DFT results

According to r²SCAN, La substituting for Ca in CaY2HfAs4 [P2/m] (1 in 4) has a substitutional energy of -0.72 eV. At the r²SCAN level, the point defect As_Se in PtTaSe2Te2 [P-3m1] (1 of 8 replaced) (remark: doubtful: it includes the strain energy of another functional's geometry) shows a substitutional energy of 0.47 eV. At the r²SCAN-L level, the point defect Pb_Al in MgCu2-type lanthanum dialuminide (1 of 32 replaced) (remark: doubtful: it includes the strain energy of another functional's geometry) shows a substitutional energy of 0.55 eV. According to PET-OMAD-S (machine-learned potential), the point defect Ti_Hf (site 1 of 3) in hafnium nitride Hf5N4 [R-3m] (1 of 20 replaced) has a substitutional energy of 0.10 eV.